Q: What does DFT-PBEsol give for Sc_Ti in Cr4TaTi (space group F-43m) (1/4 substitution)?
A: The substitution energy is 0.62 eV.

Task: estimate the DFT (LDA) result for Sb_Pb in scrutinyite (lead dioxide) (1/8 substitution).
Answer: substitution energy -2.61 eV

Task: estimate the DFT-PBEsol result for Ge_Al (site 5 of 5) in Ag3Al5 (space group P4mm) (1/20 substitution).
Answer: substitution energy 0.47 eV

Q: What does DFT-r2SCAN give for Ga_In in InNb3 (space group P4/mmm) (1/8 substitution)?
A: The substitution energy is -0.34 eV.

Task: estimate the MACE-MPA-0 (machine-learned potential) result for Zn_As (site 2 of 3) in AgAs4Cu3La2 (space group C222) (1/12 substitution).
Answer: substitution energy 0.26 eV

Task: estimate the DFT-PBEsol result for Cl_Se (6-fold site) in BaCu4Se3 (space group Cmcm) (1/12 substitution).
Answer: substitution energy 0.50 eV

Q: What does DFT-r2SCAN give for Ag_In (site 1 of 2) in cubic indium oxide (1/16 substitution)?
A: The substitution energy is 5.16 eV.

Task: estimate the optB88-vdW result for Bi_Pb in Cl6CrCs2Pb (space group I4/m) (1/4 substitution) (remark: doubtful: it includes the strain energy of another functional's geometry).
Answer: substitution energy 1.34 eV